The germanium–fluorine complex (Ge<sub>Al</sub>–F<sub>O</sub>) in sapphire (aluminum(III) oxide) (charge +1, spin 1/2, about C1 symmetry, nucleus: F with 3 Al at 1.82 to 2.12 Å, part of the defect, 2.3 Å from the atom with the most spin) was studied in HSE06 (remark: this charge is never the stable one; in a test radical the isotropic part was over 25% off the all-electron value), where its ¹⁹F isotropic hyperfine interaction A<sub>iso</sub> equals 877 MHz and its anisotropic hf coupling A<sub>aniso</sub> of ¹⁹F (A∥ = A<sub>iso</sub> + 2A_aniso) equals 107 MHz.

Within HSE06, F on O's site next to F on O's site in cubic Y2O3 (Ia-3) (charge -1, spin 1/2, about C1 symmetry, nucleus: F with 4 Y at 2.34 to 2.49 Å and 1 F at 2.49 Å, part of the defect, 2.34 Å from the atom with the most spin) (remark: in a test radical the isotropic part was over 25% off the all-electron value) is found to have a ¹⁹F isotropic hyperfine interaction A<sub>iso</sub> of 6.77 MHz and an anisotropic hf coupling A<sub>aniso</sub> of ¹⁹F (A∥ = A<sub>iso</sub> + 2A_aniso) of 1.71 MHz.

Within DD-PBE0 on HSE06 geometries, Mn on Ga's site next to interstitial F in wurtzite GaN (P63mc) (charge +2, spin 1/2, about Cs symmetry, nucleus: F with 2 Ga at 1.91 Å and 1 N at 2.04 Å, part of the defect, 3.1 Å from the atom with the most spin) (remark: may be spin-contaminated) is found to have a ¹⁹F isotropic hyperfine interaction A<sub>iso</sub> of -226 MHz, an anisotropic hf coupling A<sub>aniso</sub> of ¹⁹F (A∥ = A<sub>iso</sub> + 2A_aniso) of -87.2 MHz and a local spin population from Voronoi analysis of -0.046 electrons.

Within DD-PBE0 on HSE06 geometries, C on O's site next to F on O's site in bixbyite In2O3 (Ia-3) (charge 0, spin 1/2, about C1 symmetry, nucleus: F with 2 In at 2.16 to 2.19 Å, part of the defect, 3.0 Å from the atom with the most spin) (remark: this charge is never the stable one) is found to have a ¹⁹F isotropic hyperfine interaction A<sub>iso</sub> of 5.12 MHz, an anisotropic hf coupling A<sub>aniso</sub> of ¹⁹F (A∥ = A<sub>iso</sub> + 2A_aniso) of 9.78 MHz and a local spin population from Voronoi analysis of 0.005 electrons.

Within DD-PBE0 on HSE06 geometries, the fluorine–magnesium complex (F<sub>i</sub>–Mg<sub>Si</sub>) in 4H-carborundum (4H polytype, charge +1, spin 1, on the quasi-cubic site of Si, about Cs symmetry, nucleus: F with 1 C at 1.45 Å and 1 Mg at 1.78 Å, part of the defect, 2.53 Å from the atom with the most spin) is found to have a ¹⁹F isotropic hyperfine interaction A<sub>iso</sub> of 28.4 MHz, an anisotropic hf coupling A<sub>aniso</sub> of ¹⁹F (A∥ = A<sub>iso</sub> + 2A_aniso) of 20.7 MHz and a local spin population from Voronoi analysis of 0.038 electrons.

Within HSE06, F on O's site next to Y on Zr's site in HfZrO4 (Pc) (polar orthorhombic phase, Hf and Zr in alternate (001) planes, charge -1, spin 1/2, on the O site with 1 Hf and 2 Zr at a mean 2.11 Å, about C1 symmetry, nucleus: F with 1 Zr at 2.19 Å, 1 Hf at 2.21 Å and 1 Y at 2.34 Å, part of the defect, 2.19 Å from the atom with the most spin) (remark: this charge is never the stable one; in a test radical the isotropic part was over 25% off the all-electron value) is found to have a ¹⁹F isotropic hyperfine interaction A<sub>iso</sub> of -4.79 MHz and an anisotropic hf coupling A<sub>aniso</sub> of ¹⁹F (A∥ = A<sub>iso</sub> + 2A_aniso) of 9.71 MHz.

The hydrogen–fluorine complex (H<sub>i</sub>–F<sub>O</sub>) in B1 magnesium monoxide (charge +1, spin 1/2, about C3v symmetry, nucleus: F with 1 H at 1.98 Å and 3 Mg at 2.05 Å, part of the defect, 1.98 Å from the atom with the most spin) was studied in r2SCAN on HSE06 geometries (remark: this charge is never the stable one; in a test radical the isotropic part was over 25% off the all-electron value), where its ¹⁹F isotropic hyperfine interaction A<sub>iso</sub> equals 552 MHz and its anisotropic hf coupling A<sub>aniso</sub> of ¹⁹F (A∥ = A<sub>iso</sub> + 2A_aniso) equals 92.1 MHz.

Within DD-PBE0 on HSE06 geometries, F on O's site next to a vacancy of Zr in ZrSiO4 (I41/amd) (charge 0, spin 1/2, about C1 symmetry, nucleus: F with 1 Si at 1.62 Å and 1 Zr at 2.48 Å, part of the defect, 3.17 Å from the atom with the most spin) (remark: this charge is never the stable one) is found to have a ¹⁹F isotropic hyperfine interaction A<sub>iso</sub> of -0.35 MHz, an anisotropic hf coupling A<sub>aniso</sub> of ¹⁹F (A∥ = A<sub>iso</sub> + 2A_aniso) of 2.78 MHz and a local spin population from Voronoi analysis of 0.001 electrons.